Calculated properties

Compound  System  Theory  Remark  κ_lat at 300 K with the defects modeled as pure mass disorder [W m⁻¹ K⁻¹]
4H-carborundum  Ga incorporated on the C sublattice (GaC), 4H, hex. C site, net charge -1, 1E+20 defects/cc, excl. free-carrier scattering, orientation avg.  r2SCAN + T-matrix and Boltzmann transport  this method missed its lab check on dopants that give free carriers  206